Compound	Space group	Theory	Result
cubic FeZnBa2O6	Fm-3m, cubic	r2SCAN+U	log moment slope with log volume 0.73; hydrostatic bulk modulus 126 GPa
orthorhombic FeMn2S4	Imma, orthorhombic	DFT-r2SCAN	formation energy -0.81 eV per atom
triclinic C12H18O2S	P-1, triclinic	r2SCAN+rVV10	hole mass (along a) 6.7 m_e; hole mass (at 7° from [01−1]) 27 m_e; hole mass (at 19° from [011]) 36 m_e
SrInTaO5	C2/c	DFT-HSE06	calculated band gap 4.36 eV